Formula; Symmetry; Case; Functional; Remark; Ionization potential [eV]
MgHN (110); #40; film 5.3 angstroms in thickness; r2SCAN; -; 4.58
Mn2GeI6; #162; 2D form, thickness 1 layer; r2SCAN; not the ground state; 6.04
VPt3S3Se5; Cm; sheet, 1 layer; r2SCAN; doubtful; 5.57
KTaO3 (potassium tantalum oxide); #15; (010)-oriented surface, film 10.6 angstroms in thickness; HISS; -; 7.64
Sr2Zr3O8 (110); #12; film 11.2 angstroms in thickness; r2SCAN+D3(BJ); -; 5.80
BiIn2GaS6; P21/m; (010) surface, 7.6 Å film; LDA; -; 6.23
HfSn2S3Se3; #146; 2D form, thickness 1 layer; HSE06+D3; doubtful; 6.63
HBiSe2O6; #36; 2D form, thickness 1 layer; rVV10; doubtful; 6.53
InBN2 (110); #122; film 4.8 angstroms in thickness; MGGAC; -; 4.84
K2TlBr3 (010); #71; film 13.1 angstroms in thickness; TASK; -; 5.94
tetragonal thallium monosulfide (101); #140; film 5.1 angstroms in thickness; PBEsol; -; 4.87
CaZnO2 (001); #62; film 10.7 angstroms in thickness; PBEsol; -; 6.03
CaTiN2 (100); #59; film 9.0 angstroms in thickness; LDA; -; 4.02
Ca3Cu2O5; Immm; (010) surface, 5.7 Å film; r2SCAN; -; 3.89
Sr2HfBiO6 (010); #14; film 11.9 angstroms in thickness; r2SCAN; -; 5.43
ScBiSb2Se6; Cm; sheet, 2 layers; LDA; doubtful; 5.09
MgCdZn2Se4 (010); #8; film 10.3 angstroms in thickness; HISS; -; 6.72
K2CaSn2S4 (100); #12; film 19.5 angstroms in thickness; WC; -; 3.87
ScIn3GaN5; R3m; (11-20) surface, 3.4 Å film; HSE06; -; 5.32
HfPt4S2Se8; -; 2D form; HSE06; -; 5.85
TaWReS6; Cm; sheet, 3 layers; rVV10; doubtful; 5.27
AgCdInSe3 (010); #8; film 8.5 angstroms in thickness; vdW-DF3-opt2; -; 5.69
GaAl4PAs4 (100); #44; film 6.0 angstroms in thickness; LDA; -; 5.46
CrAsSe (001); #198; film 9.0 angstroms in thickness; r2SCAN; -; 5.08